Simulation summary

Q: What does DFT-r2SCAN give for Ti5Cu3 in P4/mmm?
A: The electronic DOS in a window of about ±0.4 eV centered on the Fermi energy is 0.848 states/eV per atom.